Simulation summary

We ran r2SCAN+rVV10 on the reaction Ga(C2H5)3(g) → Ga(C2H5)2* + C2H5* (dissociative adsorption; Ga(C2H5)2 goes to the Sb atom and C2H5 to the Ga atom) at two bonded surface atoms (bare Ga and bare Sb) on clean GaSb (110) (periodic surface cell, 1.58 nm²) and found that its R(Ga-Sb) in the transition-state geometry, new bond is 2.70 Å, its R(C-Ga) in the transition-state geometry, new bond is 2.14 Å, its transition-state interatomic distance of the Ga–C bond broken in the reaction is 2.48 Å and its lower bound on the imaginary vibrational wavenumber of the transition state is 36 cm⁻¹.